Computed values

| Compound | Theory | r(B–Cl) of the reacting bond in the first reactant [angstrom] | Mayer bond order (MBO) of the reactive B–Cl bond in the first reactant | First reactant's Hirshfeld charge on boron [e] | d(H–N) of the reacting bond in the second reactant [angstrom] | H-N Mayer BO (reacting bond, reactant 2) |
|---|---|---|---|---|---|---|
| homogeneous gas-phase protolytic reaction between BCl₃ and NH₃ producing BCl₂NH₂ and HCl | ωB97X-D3(BJ) | 1.74 | 1.33 | 0.16 | 1.01 | 1.00 |